* Ag2NiGaF8(010) surface (Cmmm, no. 65), film 7.4 angstroms in thickness: PBEsol+DMFT calculated energy band gap 0.00 eV
* Pd3Zn2O8 (C2/m): r²SCAN formation enthalpy -0.83 eV atom⁻¹
* NdTe3 (Cmcm, no. 63), nanosheet, 1-layer: LDA+U+SOC (remark: doubtful) density of states within about 0.2 eV of the Fermi energy 0.334 states/eV per atom
* GdCuGe (P63/mmc), (11-20) surface, 4.2 Å film: r²SCAN surface energy σ 1.43 J/m²
* Al2B4N5P (R3, no. 146), nanosheet, 2-layer stack: GW (G0W0 from r2SCAN) calculated energy band gap 2.84 eV
* Hf5ScRu4Ga2 (I4/mmm, no. 139): GGA-PBEsol bulk modulus K 166 GPa
* MnGe(10-10) surface (P6/mmm, no. 191), film 15.9 angstroms in thickness: HSE net magnetization 1.51 μB/atom
* Zr3Ta2AlC2(11-20) surface (P3m1, no. 156), film 6.3 angstroms in thickness: HISS calculated energy band gap 0.00 eV
* HfCr3 (C2/m, no. 12): HSE density of states within about 0.4 eV of the Fermi energy 0.482 states/eV per atom
* ScInTe3 (Cc, no. 9), yttrium atom occupying a scandium lattice site, sublattice concentration 1/6: HSE calculated largest spacing between adjacent energy levels near the Fermi level 1.190 eV, calculated E_gap (HOMO-LUMO) 1.190 eV
* TiCuAgF8 (P3m1, no. 156): BLYP cell volume per atom 14.0 Å^3/atom
* Pt3Au (Cmmm, no. 65), silver atom occupying a gold lattice site, sublattice concentration 1/8: r²SCAN substitution energy -0.29 eV
* AgAu3Sn4Sb4 (P-43m, no. 215): GGA-PBEsol bulk modulus K 74 GPa
* Zr2NbCN2(001) surface (I4/mmm, no. 139), film 13.7 angstroms in thickness: r2SCAN+rVV10 surface energy σ 1.46 J/m²
* HgSb2 (P-3m1), neutral N interstitial, 27-atom cell: r²SCAN maximum host-atom displacement 1.255 Å
* Sr2Ag3ZnAl4 (C222), In substituting for Ag (4-fold site), 1 in 9: r2SCAN+SOC density of states within about 0.4 eV of the Fermi energy 0.421 states/eV per atom
* Nb8Mo6IrRu (Fmmm, no. 69): BLYP density of states within about 0.4 eV of the Fermi energy 0.636 states/eV per atom
* Mn4GeS8 (R-3m), neutral S vacancy (3-fold site), 26-atom cell: HISS total spin magnetic moment of the cell 30.07 Bohr magnetons, largest on-site spin moment 4.426 Bohr magnetons
* In4GaTe5(010) surface (Immm, no. 71), film 9.2 angstroms in thickness: PET-MAD-S 1.6 (machine-learned potential) surface energy σ 0.26 J/m²
* Ca2HgSn(110) surface (Fm-3m, no. 225), film 10.7 angstroms in thickness: GGA-PBEsol (remark: doubtful: the k-mesh, or the interpolation on it, may be too coarse) electron work function 3.22 eV
* D022 WNi3: GGA-PBEsol (remark: without LO-TO splitting) maximum zone-center phonon frequency (no LO-TO splitting) 269 1/cm
* Pt5Ni4Cu (P4/mmm), Ga substituting for Pt (site 1 of 3), 20% Ga: GGA-PBEsol density of states within about 0.4 eV of the Fermi energy 1.096 states/eV per atom, spin polarization P close to the Fermi level -25.89 %, total spin magnetic moment of the cell 2.649 Bohr magnetons, largest on-site spin moment 0.763 Bohr magnetons
* SrGa2Al6 (P4/mmm), Ge substituting for Al (site 2 of 3), 1 in 24: WC (remark: doubtful: it includes the strain energy of another functional's geometry) substitution energy 0.32 eV
* NaCl (Immm), Te substituting for Cl, under +0.75% of biaxial strain in the (110) plane, 1 in 16: revTPSS (remark: doubtful: it includes the strain energy of another functional's geometry) substitution energy 3.86 eV
* K3Ta2FeO9 (P-3m1), neutral K vacancy (site 1 of 2), 30-atom cell: GGA-PBEsol density of states within about 0.4 eV of the Fermi energy 0.284 states/eV per atom, spin polarization P close to the Fermi level -45.68 %, total spin magnetic moment of the cell 6.998 Bohr magnetons, largest on-site spin moment 2.078 Bohr magnetons
* Lu4B3C4 (P2/m), N substituting for C (site 2 of 2), 1 in 16: r²SCAN density of states within about 0.4 eV of the Fermi energy 0.188 states/eV per atom
* BaYNO(110) surface (Pca21, no. 29), film 10.9 angstroms in thickness: HSE average nearest-neighbor distance ⟨dNN⟩ 2.304 Å, extent of the slab's atomic coordinates along the surface normal 10.16 Å, min. internuclear distance 2.168 Å
* Ti2Nb5Mo (I4/mmm, no. 139): GGA-PBEsol cell volume per atom 16.9 Å^3/atom
* Cs2US4 (I4/mmm, no. 139), niobium atom occupying a uranium lattice site, sublattice concentration 1/5: r²SCAN (remark: doubtful: the moment doesn't fit the electron count, so bands are partly filled on this k-mesh) calculated largest spacing between adjacent energy levels near the Fermi level 0.720 eV, calculated E_gap (HOMO-LUMO) 0.000 eV
* Al2Cu, (010) surface slab, film thickness ~8 Å, {110}-oriented with respect to the parent cubic axes, Co in place of the outermost Cu: r²SCAN (remark: doubtful) density of states within about 0.2 eV of the Fermi energy 0.424 states/eV per atom
* MoCu(110) surface (P4/mmm, no. 123), film 7.2 angstroms in thickness: DFT-LDA surface energy σ 2.63 J/m²
* BaGa3Al (I4mm, no. 107): MACE-MPA-0 (machine-learned potential) formation enthalpy -0.40 eV atom⁻¹